DFT results

| formula | case | functional | remark | adsorption energy for molecular (undissociated) adsorption, negative if favorable [eV] |
|---|---|---|---|---|
| amorphous SiO$_2$ surface with an OH density of 4.1 nm⁻² | bis(ethylcyclopentadienyl)ruthenium adsorbed on a full inhibitor layer of pivalic acid (bound by tBuCOOH + OH* → C5H9O2* + H2O; 2.8 per nm²), surface cell area 1.45 nm² | rev-vdW-DF2//r²SCAN+rVV10 | not checked against measurements; one patch of a glass that a learned potential made; the slab has a lower form | -0.57 |
| amorphous Si$_3$N$_4$ surface with 4.3 NH$_2$ nm⁻² and 4.3 NH nm⁻² | tetrakis(dimethylamido)hafnium adsorbed on a full inhibitor layer of acetic acid (bound by AcOH + NH2* → C2H3O2* + NH3; 4.3 per nm²), less one molecule per cell,, surface cell area 1.16 nm² | r²SCAN+rVV10 | not checked against measurements; one patch of a glass that a learned potential made; the slab has a lower form | -1.15 |